Computed values

Li2MnSnSe4 [I-4] by r²SCAN => volume 25.5 Å³/atom
MgPd5AlGa [I4mm] by DFT-LDA (remark: doubtful: it includes the strain energy of another functional's geometry) => ΔHf -0.71 eV/atom
TaNbPd6 [P-6m2], -2% biaxial strain in the (11-20) plane by r²SCAN => N(E) within ~0.2 eV of EF 0.516 states/eV per atom, strain energy 15.22 meV atom⁻¹, average in-plane stress (tensile positive) -7.987 GPa
Nb2AlN [P63/mmc], under biaxial strain of +1.2% in the (10-10) plane by MACE-MPA-0 (machine-learned potential) => strain energy 2.667 meV atom⁻¹, average in-plane stress (tensile positive) 2.525 GPa